Calculated properties

Within SevenNet-l3i5 (machine-learned potential), zircon-type BNbO4 (remark: without LO-TO splitting) is found to have a highest-frequency Γ mode without LO–TO splitting of 919 1/cm.
An ultrathin sheet of Sb2Se2Te (under an in-plane biaxial strain of -1.5%) was studied in DFT-PBE (remark: without LO-TO splitting), where its highest-frequency Γ mode without LO–TO splitting equals 196 1/cm.